First-principles data

| Crystal | Symmetry | Functional | Result |
|---|---|---|---|
| Cl$_6$Cs$_2$NaV | Fm$\bar{3}$m, No. 225 | r²SCAN+U+rVV10 | mean Bader basin volume V$_{Bader}$ of Cs 35.5 Å³; mean Bader basin volume V$_{Bader}$ of Na 8.8 Å³; mean Bader basin volume V$_{Bader}$ of V 9.3 Å³; mean Bader basin volume V$_{Bader}$ of Cl 30.2 Å³ |
| PdPtSb | Pnma | DFT (r2SCAN) | mean Bader basin volume V$_{Bader}$ of Pd 17.4 Å³; mean Bader basin volume V$_{Bader}$ of Pt 19.8 Å³; mean Bader basin volume V$_{Bader}$ of Sb 17.9 Å³ |
| Ba$_3$P$_2$Se$_8$ | P$\bar{3}$m1, No. 164 | r²SCAN+rVV10 | mean Bader basin volume V$_{Bader}$ of Ba 27.8 Å³; mean Bader basin volume V$_{Bader}$ of P 14.1 Å³; mean Bader basin volume V$_{Bader}$ of Se 33.1 Å³ |
| La$_2$O$_6$ZnZr | R$\bar{3}$, No. 148 | DFT (r2SCAN) | mean Bader basin volume V$_{Bader}$ of La 18.4 Å³; mean Bader basin volume V$_{Bader}$ of Zn 8.5 Å³; mean Bader basin volume V$_{Bader}$ of Zr 9.6 Å³; mean Bader basin volume V$_{Bader}$ of O 13.0 Å³ |